Calculated properties

## free-standing Hf₀.₅Zr₀.₅O₂ slab (parent phase: polar orthorhombic Pca21, orientation: (001), cation layers: 6), polar axis c, Hf and Zr in alternate planes, 1×2 cell, with 2 × (OH⁻ added on the positive face and H⁺ added on the negative face), doped with 2 Y for Hf and 1 O vacancy per 53 Å² cell, dopants in the outermost cation layer at the polarization's negative face
r2SCAN+rVV10 results
remark: not checked against measurements
solution energy (taking up bixbyite Y2O3 and giving off monoclinic HfO2): -0.396 eV per Y